First-principles data

formula, case, functional, remark, electron affinity [eV]
SnSSe, "atomically thin sheet, +2.25% uniaxial strain in its plane, at right angles to a shortest lattice vector, other dimensions held", LDA, -, 5.7
WMoSe4, "sheet, +1% biaxial strain in its plane", HSE06, -, 3.8
Sb₂S₃, "atomically thin sheet, -1% biaxial strain in its plane", PBEsol, -, 5.0
GaN, atomically thin sheet, PBE, -, 3.1
WTe₂, "atomically thin sheet, +1.6% uniaxial strain in its plane, at right angles to a shortest lattice vector, other dimensions held", HSE06@PBE, -, 3.2
BiOCl, atomically thin sheet, PBEsol, -, 4.6
BiSbSe2Te, sheet, PBEsol, -, 4.8
VReS₂Se₂, "atomically thin sheet, on the lattice of MoReS2Se2", PBEsol, doubtful, 4.7